Simulation summary

Task: estimate the r2SCAN+rVV10 result for Y4In2O in #139.
Answer: enthalpy of formation -1.32 eV/atom

Q: What does r²SCAN give for MnSc16Ge15O56 in R-3m (remark: the magnetic order is undecided)?
A: The net magnetization is 0.03 μ_B/atom.

Task: estimate the r²SCAN result for LaCu3Si2 in #191.
Answer: cell volume per atom 16.0 Å³/atom

Task: estimate the r²SCAN result for DyNi47Cu16 in I4/mmm (remark: 4f moments left out).
Answer: maximum atomic magnetic moment μ_max 0.68 Bohr magnetons, saturation magnetization 0.43 T, magnitude of the spin polarisation P at the Fermi energy 56 % and energy gain of the FM state over the most stable alternative spin configuration 15 meV per magnetic atom

Task: estimate the the study of adsorption in HSE06+D4 (starting from r2SCAN's structures) result for Na6In5SnSb6(0001) surface in #157 (remark: on one of two sides that nearly tie).
Answer: energy of adsorption of CO from the D4-corrected HSE06 hybrid functional -0.22 eV and difference in adsorption energies (H minus CO) at the HSE06-D4 level 0.37 eV

Task: estimate the r2SCAN, without spin-orbit coupling, over all directions result for AlSiTe in #166.
Answer: me* 0.70 m_e

Task: estimate the HSE06 result for CuCdGaS3 in Cm.
Answer: net magnetization 0.00 μ_B/atom

Task: estimate the HSEsol result for Cu2ZnSiSe4 in #31.
Answer: enthalpy of formation -0.56 eV/atom

Q: What does rev-vdW-DF2 give for CuSbTe in C2/m?
A: The net magnetization is 0.00 μ_B/atom.

Task: estimate the r²SCAN result for BaRhSn4 in #63.
Answer: shear modulus 26 GPa and Young modulus 69 GPa

Q: What does HSE06 give for melilite-type Ba2MgGe2O7?
A: The calculated Eg^dir is 5.61 eV and the calculated electronic band gap Eg with SOC included is 5.47 eV.

Q: What does r2SCAN+rVV10 give for Sc3Ni2Ir in P4/mmm?
A: The enthalpy of formation is -0.68 eV/atom.

Q: What does r²SCAN give for TiNi2Rh in #123?
A: The ρ is 9.03 g cm⁻³, the ΔE vs. competing phases is -13 meV/atom, the cohesive energy per atom is 5.41 eV/atom and the Fermi-level density of states is 0.46 per eV per atom.

Q: What does r2SCAN+rVV10 give for InGaSeS in #164?
A: The ρ is 4.81 g cm⁻³, the ΔE vs. competing phases is 41 meV/atom and the cohesive energy per atom is 3.54 eV/atom.

Task: estimate the r²SCAN result for neutral V_N in ScTi4N5 in #12 (N-rich).
Answer: formation enthalpy 3.21 eV

Q: What does r²SCAN give for the (01-12) surface of Sc3Hf5N8 in R-3m (remark: on the ScHf3N4 side of (01−12), with the saddle 0.51 eV below the gas)?
A: The kinetic barrier to dissociative adsorption of H2O gas with the r2SCAN meta-GGA is 0.00 eV.